compound, space group, system, method, remark, result
"H_i defect in amorphous In-Zn oxide, cation ratio In:Zn = 1:1", -, mean value over samples, DD-PBE0, "a learned potential made the glass; not checked against measurements; some of its traps are shallow in r2SCAN, and may ionise in a larger cell", "+1/-1 transition level depth below the conduction band edge, from the global-minimum site of each charge state -0.48 eV"
SeZn, F-43m, "(112) APB, rigidly shifted along the boundary plane from the ideal structure, averaged over two inequivalent boundaries", HSE06 on r²SCAN geometries, "not checked against measurements; the two boundaries charge each other, so it depends on their spacing", fault energy per unit area 1935 mJ/m²
the gas-phase dissociative electron attachment e⁻ + C4F10 → CF3CFCF2CF3⁻ + F, -, parent molecule: decafluorobutane, PBE0-D3(BJ)//ωB97X-D3(BJ), not checked against measurements, minimum energy thermochemically required for the reaction at 0 K 2.26 eV
c-In2O3, -, "substitutional silicon on the indium site, In(S6) site, q = +1, without phonon-carrier scattering, n_def = 1e20 cm⁻³", r²SCAN + T-matrix and Boltzmann transport, this method missed its lab check on dopants that give free carriers; the defect's scattering is probably a little low, κ_L reduction at room temperature 8.2 %; extra thermal resistivity at room temperature 6.6 m K/kW
"P-doped 4H-SiC (P6₃mc, 0.781% of Si sites substituted, 3.8×10²⁰ cm⁻³)", -, "neutral dopant in a periodic supercell, quasi-cubic site with 4 C neighbors, undoped r2SCAN lattice parameters, 3m site symmetry, without SOC", r2SCAN, "the same calculation in HSE06 missed its lab check; another form is close in energy, and other methods may prefer it", optical mass for the same number of electrons added to the frozen bands of the undoped host 0.407 mₑ; unscreened free-carrier plasma energy from rigid filling of the undoped host's conduction bands to the same electron concentration 1.13 eV
a-In-Ga-O (cation ratio In:Ga = 3:1), -, "O atom (bonded to 3 In at 2.07 to 2.25 Å), no defects, quench #4", LAK on r²SCAN geometries, such values missed their lab check; a learned potential made the glass, ¹⁷O quadrupole coupling constant (C_Q) -3.01 MHz
hydroxylated hexagonal La2O3(0001) with a surface OH concentration of 10.0 × 10¹⁴ cm⁻², -, "C atom (in C2H5S; bonded to 2 H, C and S) of reacted EtSH (split into C2H5S (on La) and H (on O)), adsorbate coverage of 0.83 per nm²", r²SCAN ΔSCF on r²SCAN+rVV10 geometries, "not checked against measurements; one of several forms of this termination; the surface is metastable, as it has a lower form; other products may be lower", "initial-state part of the C 1s shift (relative to C bonded to 2 H, C and S in gaseous EtSH) -1.15 eV"
non-crystalline Ta2O5 with 4.7 surface OH groups per square nanometer, -, "reaction O-H* + MoO2Cl2 → O-MoOCl2(OH)* at a full inhibitor layer of bis(dimethylamino)dimethylsilane (bound by SiMe2(NMe2)2 + H* → SiC4H12N* + C2H7N; 3.1 per nm²), less one molecule per cell,, simulation cell cross-section 1.27 nm²", HSE06-D3(BJ)//r²SCAN+rVV10, not checked against measurements; one patch of a glass that a learned potential made; other bonds change too; the slab has a lower form, "transition-state level, with the zero of energy at the separated reactants 0.08 eV; activation barrier relative to the adsorbed state 0.64 eV; shift of the transition-state energy by the inhibitor, inhibited less uninhibited surface, each at its best site 1.82 eV; reaction energy with the products still adsorbed, referenced to the separated reactants -0.87 eV"
the reaction NH* → H* + N* on Si-terminated C49-TiSi2(021) (axes a < c < b), -, -, optB88-vdW//rev-vdW-DF2, the same calculation in rev-vdW-DF2 missed its lab check, activation energy from the adsorbed reactant 1.36 eV
"amorphous SiO2 with a methylated surface, used as a model of SiOCH, having 2.8 Si-CH3 and 1.4 OH per square nanometer", -, "reaction O-[C3H9Si]* + Ta(NtBu)(NMe2)3 → O-Ta(NtBu)(NMe2)2* + [C3H9Si]NMe2 (Ta(NtBu)(NMe2)3 = (tert-butylimido)tris(dimethylamido)tantalum) at a full inhibitor layer of (dimethylamino)trimethylsilane (bound by SiMe3(NMe2) + H* → SiC3H9* + C2H7N; 0.7 per nm²), simulation cell cross-section 1.45 nm²", ωB97M-V//r²SCAN+rVV10, "not checked against measurements; from a constrained structure, not a true saddle; one patch of a glass that a learned potential made; the slab may have a lower form", "transition-state level, with the zero of energy at the separated reactants 0.58 eV; activation barrier relative to the adsorbed state 1.65 eV"
a-Si3N4 surface bearing 4.3 NH2 groups and 4.3 NH groups per nm², -, "reaction [C5H7O2]* + Mo(C6H6)2 → [C5H7O2]Mo(C6H6)* + C6H6 at a full inhibitor layer of acetylacetone (enol) (bound by Hacac + NH2* → C5H7O2* + NH3; 3.4 per nm²), less one molecule per cell,, 1.16 nm² surface unit cell, gas-phase pressure of 10 Pa", transition-state theory on HSE06-D3(BJ)//r²SCAN+rVV10, "not checked against measurements; a structure isn't fully relaxed; from a constrained structure, not a true saddle; its edge-sharing tetrahedra may be unusually reactive; one patch of a glass that a learned potential made; the slab has a lower form; with estimated vibrations", log10 γ (γ = reaction probability per collision) at 250 °C -14.1
"HfO2 (Pbcn, SG 60) with cerium at 6.25% of cation sites", -, "0% biaxial strain relative to the polar phase's (001) plane, lowest-energy orientation for this phase, one Hf30Ce2O64 SQS cell", r²SCAN+rVV10, -, average effective coordination number of Ce 5.8; average bond length l_av of Ce 2.242 angstrom; average effective coordination number of Hf 5.9; average bond length l_av of Hf 2.093 angstrom; average effective coordination number of O 2.9; average bond length l_av of O 2.099 angstrom
BO* on Al-terminated Al3Ti(110), -, -, rev-vdW-DF2, -, q_Bader(ads) -1.48 e; Δφ on adsorption at 1.4 nm² per adsorbate 0.12 eV; highest unscaled harmonic adsorbate frequency ω_max 1326 1/cm
amorphous Al2O3 with 7.2 F per nm², -, "Cl atom (in Cl3Hf; bonded to Hf; Cl-Hf 2.33 Å) of reacted HfCl4 (split into Cl3Hf (on F and O) and Cl (on Al)), coverage 0.90 per nm²", r²SCAN ΔSCF on r²SCAN+rVV10 geometries, "not checked against measurements; one small patch, and a learned potential made the glass; the surface is metastable, as it has a lower form; other products may be lower", Cl 2p3/2 binding energy shift relative to Cl bonded to Hf in gas-phase HfCl4 -0.79 eV; Cl 2p3/2 initial-state shift vs. Hf-bound Cl in HfCl4(g) 0.12 eV; final-state contribution to the Cl 2p3/2 core-level shift relative to Cl bonded to Hf in gas-phase HfCl4 -0.91 eV
amorphous InGaZnO4 generated with a cooling rate of 3 K/ps, -, "O atom (bonded to 2 In, 1 Ga and 1 Zn at 1.93 to 2.22 Å), no defects, quench #2", r²SCAN with semicore states, such values missed their lab check; a learned potential made the glass, ¹⁷O quadrupole coupling constant (C_Q) 2.39 MHz
C, Fd-3m, "primary knock-on carbon atom, PKA coordinated by 4 C, 184-atom supercell, 0 K, recoil direction [-1 -0.48 0.9], 16° from the direction to a bonded neighbor, impact parameter 0.4 Å with the C atom 1.5 Å ahead, single trajectory, PKA energy 56.3 eV", HSE06 on r²SCAN geometries, not checked against measurements, "highest potential energy of any trajectory frame, referenced to the ideal crystal 46.39 eV"
Ag3O, P-31m, structure optimized with r2SCAN, r²SCAN + spin-orbit coupling + Boltzmann transport with a constant mean free path, "the same calculation in r2SCAN missed its lab check; it has a gap, or nearly one, in some functional, so may be no metal; a component's sign depends on the scattering that is assumed", "ordinary Hall effect (OHE) coefficient in a weak a-axis magnetic field at 295 K (negative for electrons) -16.5 ×10⁻¹⁰ m³/C; low-field ordinary Hall coefficient R_H at 295 K for B ∥ c 30.0 ×10⁻¹⁰ m³/C; ordinary ⟨R_H⟩ (295 K, B → 0, orientation average) -1.01 ×10⁻¹⁰ m³/C"
B substituting for Si at the (011) twin boundary in MnP-type NiSi, -, "most stable site, one solute atom per 0.66 nm²", r2SCAN, -, nearest Ni neighbour distance from the B solute 2.06 angstrom; nearest Si neighbour distance from the B solute 2.47 angstrom; Bader charge of solute B -0.17 e; volume of the Voronoi polyhedron around the B solute 10.7 Å³
Si-C cleavage by HF(aq) in Si(CH2SiH3)2(OH)-CH2SiH3 (cluster model for SiC or SiCO), -, "1 M etchant, +3 explicit H2O, dissociative route", r²SCAN-D4/SMD//B3LYP-D4, this method missed its lab check, "Gibbs free energy of the reactant complex relative to the separated reactants at 25 °C 15.8 kJ/mol; free energy of TS1 (H transfer) relative to isolated reactants at 25 °C 134.6 kJ/mol; Gibbs free energy of the first intermediate (bond intact) relative to the separated reactants at 25 °C 130.7 kJ/mol; ΔG(INT2) vs. separated reactants (bond broken, site left vacant, 25 °C) 107.0 kJ/mol; ΔG(separated reactants → product complex) at 25 °C -89.1 kJ/mol"
the aqueous oxidation of the Si-Ge bond of Si(GeH3)2F-GeH3 (a cluster model of SiGe) by H2O2, -, "3 further explicit waters, etchant at 1 mol/L, multistep oxidation", ωB97M-V/SMD//B3LYP-D4, this method missed its lab check; ωB97M-V's barriers for Ge and SiGe are far above those from measured etch rates, "Gibbs energy of activation at 25 °C taken as the largest increase from the reactants or any preceding minimum 89.3 kJ/mol; log10 of the Eyring rate constant per bond (s⁻¹) at 25 °C and 1 M etchant -2.8; log10 of the bimolecular Eyring rate constant per bond (L mol⁻¹ s⁻¹, 25 °C, dilute limit) -2.8"
a-Ga-Zn-O (cation ratio Ga:Zn = 1:1), -, "Ga atom (neighbours O at 1.82, 1.83, 1.88 and 1.91 Å; nearest metal Zn at 3.03 Å; 4.11 Å from the defect) at an O vacancy holding one H (charge 0; as H on metal; the missing O was bonded to 1 Ga and 3 Zn; nearest metals Zn at 2.0 Å, Zn at 2.0 Å, Ga at 2.0 Å, Zn at 2.1 Å and Zn at 3.6 Å)", HSE06 on r²SCAN geometries, a learned potential made the glass; this form is never the stable one in HSE06, local s spin magnetization inside the PAW sphere 0.003 electrons; spin-up minus spin-down p occupancy of the atom's PAW sphere 0.005 electrons; d-orbital spin population in the atom's PAW sphere 0.002 electrons
gaseous InMe2(acac), -, name: (acetylacetonato)dimethylindium, binary-encounter-Bethe (BEB) theory on Hartree-Fock orbitals with an ωB97M-V threshold, not checked against measurements, peak total electron-impact ionisation cross-section 23.4 Å²; electron kinetic energy at the ionisation cross-section peak (E_peak) 81 eV
"hydroxylated monoclinic HfO2(001), with 7.6 bridging OH per nm², after adsorbing 0.9 HCl per nm²", -, 1.05 nm² cell, r²SCAN+rVV10, -, "mean net atomic charge (Bader) before modification, surface O that gains 1 added H neighbours -1.28 e; ⟨q_Bader⟩ after modification, surface O coordinated by 1 added H -1.32 e; average backbond length to Hf before the modification for surface O bound to 1 of the added H (intact backbonds only) 1.985 angstrom; mean bond distance from surface O carrying 1 added H to its back-bonded Hf neighbours, intact bonds, after modification 2.153 angstrom"
gaseous PdF3⁺, -, "singlet, cation of: palladium trifluoride", ωB97M-V//ωB97X-D3(BJ), a ground state's spin is unsure, singlet–triplet electronic energy gap (E_T − E_S) 0.02 eV
wurtzite Al0.67Sc0.33N in which Ca replaces 6.25% of the cations and 2.08% of the N sites are left vacant for charge compensation, -, "zero stress, single Al29Sc16Ca3N47 SQS, monodomain state", r2SCAN, not checked against measurements, second-order elastic constant C11 261 GPa; second-order elastic constant C12 133 GPa; second-order elastic constant C13 119 GPa; second-order elastic constant C33 200 GPa; second-order elastic constant C44 93 GPa
appearance of F⁺ from gaseous SiFClI under electron impact (co-products: SiClI + 2 e⁻), -, -, CCSD(T)//ωB97X-D3(BJ), not checked against measurements, minimum energy thermochemically required for the reaction at 0 K 22.00 eV
N_O in amorphous In-Zn oxide (In:Zn = 2:1), -, "O site, first shell in the undefected cell: 2 Zn at 1.96, 2.04 Å + 2 In at 2.13, 2.20 Å", HSE06, "a learned potential made the glass; not checked against measurements, and a related check on crystals missed; one site in one model", reaction energy ΔE for V_O (charge 0) + ½N2 → filled site (charge -1) with E_F at the conduction band minimum (negative if favourable) 0.98 eV; reaction energy ΔE for V_O (charge +2) + ½N2 → filled site (charge -1) with E_F at the conduction band minimum (negative if favourable) 1.62 eV
amorphous In-Ga-Zn oxide (In:Ga:Zn = 1:2:1), -, "O atom (neighbours Ga at 1.86 Å (which has 3 O), Ga at 1.96 Å (4 O), In at 2.17 Å (6 O), Zn at 2.34 Å (5 O); 3.02 Å from the defect) at an O vacancy (charge +1; the missing O was bonded to 1 In, 2 Ga and 1 Zn; nearest metals Ga at 1.8 Å, Zn at 2.3 Å, Ga at 2.4 Å, In at 2.5 Å and Ga at 3.6 Å)", LAK on r²SCAN geometries, a learned potential made the glass; this form is never the stable one in HSE06, local s spin magnetization inside the PAW sphere 0.005 electrons; spin-up minus spin-down p occupancy of the atom's PAW sphere 0.058 electrons
gaseous B(SMe)3, -, name: tris(methanethiolato)borane, ωB97X-D3(BJ), -, stockholder (Hirshfeld) charge on B 0.01 e; Hirshfeld charge on each methanethiolato ligand 0.00 e
MoSi2, I4/mmm, "suspended (001)-oriented film, 0.78 nm in thickness,, slab of 6 atomic layers cleaved to leave Si 1.29 Å above the underlying Mo plane on each face, upper face carrying an ordered array of 9.7 Cl adatoms per nm²", r2SCAN, -, adsorption height of Cl relative to the highest film atom 2.04 angstrom; minimum distance between adsorbed Cl and its nearest Si neighbor 2.04 angstrom
ZnO (space group P63mc) doped with 1.2×10²¹ cm⁻³ Nb (2.78% of the Zn sublattice), -, "periodic array of neutral dopants, at the undoped r2SCAN lattice, site symmetry m, no spin-orbit coupling", HSE06 on r²SCAN geometries, "this method missed its lab check; another form is close in energy, and other methods may prefer it", "theoretical ΔE_g (undoped host, same electron density, jellium background) -0.136 eV; shift of the absorption edge to higher energy in the dopant-free host with the same number of extra electrons in jellium 1.223 eV; m*_e,opt of the undoped host at matched carrier density with jellium compensation 0.437 mₑ; unscreened plasma energy E_p of the undoped host with an equal conduction-electron density on a uniform positive background 1.93 eV"
adsorbate-free Si(001)-(2x1), -, "band of the umbrella of SnH3 bonded to Si (one mode per cell) at the reacting site after the step SnH4(g) → SnH3* + H* (at the two atoms of one dimer (bare Si and bare Si)), supercell cross-section 2.4 nm²", r²SCAN+rVV10, "not checked against measurements; this method's intensities are noisy on Si and Ge, and weak ones by twofold or more; the product may have lower forms", infrared intensity per cell for polarization perpendicular to the surface 110 km/mol